Simulation summary

In2O3 in the amorphous state, In atom (bonded to 5 O; 3.65 Å from the defect) at an O vacancy with one H 2.1 Å away (charge -1; as H on metal; the missing O was bonded to 3 In; the metals nearest to the vacant site are In at 1.6 Å, In at 1.8 Å, In at 2.1 Å, In at 3.6 Å and In at 3.8 Å) / HSE06 on r2SCAN geometries (remark: such values missed their lab check, which had only other elements; a learned potential made the glass; it may ionize in a larger cell; metals trap two of the electrons, and in HSE06 such forms are almost never as stable as charge +1) / nuclear quadrupole interaction constant C_Q(¹¹⁵In) 238 MHz